DFT results

Within r2SCAN+rVV10, the reaction NMe2* → MeN=CH2* + H* (ligand's decomposition on a metal; following HNMe2 → NMe2* + H) on bare Ir(111) (1.02 nm² cell) is found to have a Bader charge of reacting N (TS) of -0.98 e, a Bader charge of reacting C (TS) of 0.24 e and a Bader charge of reacting H (TS) of 0.06 e.
an added oxygen atom in amorphous W2C (no ZPVE, mean of per-cell values) was studied in r2SCAN (remark: not checked against measurements; an unconverged hop may be higher; for H in metallic glasses such barriers are mostly above the measured ones; a learned potential made the glass), where its permeation activation energy (per atom, referenced to gas-phase triplet O2) equals 0.27 eV and its diffusion barrier equals 2.47 eV.
The Fe_Si defect in beta-silicon nitride (charge -1, spin 5/2, about Cs symmetry, nucleus: N with 2 Si at 1.68 Å and 1 Fe at 1.90 Å, 1.9 Å from the atom with the most spin) was studied in r2SCAN on HSE06 geometries, where its ¹⁴N quadrupole coupling constant e²qQ/h equals -1.22 MHz and its Voronoi atomic spin population ρ equals 0.199 electrons.
Within r2SCAN on HSE06 geometries, the Pt_Si defect in silicon (Si) (charge -1, spin 1/2, about C1 symmetry, nucleus: Pt with 4 Si at 2.31 to 2.34 Å, part of the defect and with the most spin) (remark: transition-metal guests' couplings missed their lab check; not the lowest state that a search found; the ground state is unsure; the orbital term is left out, and may be large; in a test radical the isotropic part was over 25% off the all-electron value) is found to have a ¹⁹⁵Pt dipolar hyperfine constant A_dip (A_∥ = A_iso + 2A_dip) of 252 MHz.
a free-standing (101) slab of tetragonal (P42/nmc) HfO2 with 6 cation layers (indexed on a 3.6 × 3.6 × 5.2 Å cell, bare, doped with 1 Ce for Hf per 45 Å² cell, dopants in the second cation layer) was studied in r2SCAN+rVV10 (remark: not checked against measurements; the doped film is only metastable; the k-mesh can miss a band edge), where its ionization potential (IP) at the face nearest the dopants equals 7.16 eV, its ionisation potential of the surface furthest from the dopants equals 7.16 eV, its EA (surface nearest the dopants) equals 5.23 eV, its electron affinity (EA) at the face farther from the dopants equals 5.23 eV and its theoretical band gap (counting any surface states) equals 1.92 eV.
Within HSE06 band edges on the r2SCAN+rVV10 line-up, a shorted FeCAP made of (001)-oriented Pca21 Hf0.5Zr0.5O2 and (111)-oriented, niobium-terminated NbN electrodes (NaCl-type NbN strained onto a cation-ordered film of 8 cation planes, sharp-interface monodomain model, polarization relative to the cubic CaF₂-type structure) (remark: this method missed its lab check; an electrode reconstructed) is found to have an electron barrier Φ_e at the interface with negative bound polarization charge of 1.39 eV, an electron injection barrier at the electrode to which the polarization points of 0.74 eV, a Φ_p (P pointing away from the interface) of 4.36 eV and a p-type Schottky barrier with polarisation pointing towards the interface of 5.01 eV.
A vacancy of O in cubic Y2O3 in Ia-3 (charge -1, spin 1/2, about C1 symmetry, nucleus: Y with 5 O at 2.23 to 2.33 Å, 3.55 Å from the atom with the most spin) was studied in HSE06 (remark: hardly checked against measurements for such a metal; the orbital term is left out, and may be large; the isotropic part lacks core polarization), where its smallest-magnitude principal value of the ⁸⁹Y hyperfine tensor equals 13.3 MHz, its ⁸⁹Y principal hyperfine coupling constant (intermediate in magnitude) equals 14.5 MHz and its ⁸⁹Y hyperfine A-tensor eigenvalue of largest magnitude equals 19.1 MHz.
Li on Zn's site next to a vacancy of Zn in wurtzite ZnO in P63mc (charge -2, spin 1/2, about C1 symmetry, nucleus: Zn with 4 O at 1.95 to 1.97 Å, 1.97 Å from the atom with the most spin) was studied in DD-PBE0 on HSE06 geometries, where its quadrupole coupling constant of ⁶⁷Zn equals 11.4 MHz and its Voronoi atomic spin population ρ equals 0.005 electrons.
The As_O defect in beta-gallium(III) oxide in C2/m (O sublattice position coordinated by 4 Ga atoms, mean separation 2.01 Å, total spin magnetization 1 μB (charge state +4), 0 μB (charge state +3)) was studied in HISS (remark: it has rearranged away from the named sites; one charge is never the lowest (negative U); an unsure charge correction; such values missed their lab check), where its Franck–Condon relaxation energy in charge state +4 after a vertical transition from charge state +3 equals 1.71 eV and its Franck–Condon relaxation energy in charge state +3 after a vertical transition from charge state +4 equals 1.66 eV.
Within transition-state theory on PBEsol, one Cu adatom on 0.25 ML N/Ru(0001) (remark: not checked against measurements; the added element's arrangement is assumed; only a scale, as the barrier is under 3 kT) is found to have a Γ_hop per path in the easiest direction at 400 °C of 1.5e+11 s⁻¹.
The Al_i defect in Al5Mo in R-3c was studied in r2SCAN + transition-state theory with r2SCAN vibrations (remark: this method missed its lab check on diffusion in compounds; a lower path may exist), where its log10 of the defect diffusion coefficient along the c axis in cm²/s at 300 °C equals -6.2.
The reaction HfCl4 → HfCl3* + Cl* at a full inhibitor layer of acetic acid (bound by AcOH → C2H3O2* + ½ H2; 7.2 per nm²) on clean Pt(111) surface (slab cell with a surface area of 1.67 nm²) was studied in rev-vdW-DF2//r2SCAN+rVV10 (remark: not checked against measurements; a higher saddle may lie on the way; from a constrained structure, not a true saddle; includes a rearrangement of the surface; the inhibitors move aside, over an unknown barrier; the top may be a constrained point on the way into the layer), where its E_TS relative to the separated reactants equals 0.23 eV and its E_TS(inhibited) − E_TS(uninhibited), each at its best site equals 1.44 eV.